DFT results

PBEsol+DMFT gives In3RhCa3Ge2 in P-62m, #189 a largest persistent d-electron local moment in the paramagnet of 0.049 Bohr magnetons, a maximum short-time (τ = 0) d-shell moment of 1.091 Bohr magnetons and a quasiparticle mass enhancement 1/Z of 1.017.
PBEsol+DMFT predicts that Ni5AlSe2 in I4/mmm has a largest persistent d-electron local moment in the paramagnet of 0.080 Bohr magnetons, a maximum short-time (τ = 0) d-shell moment of 1.020 Bohr magnetons and a quasiparticle mass enhancement 1/Z of 1.385.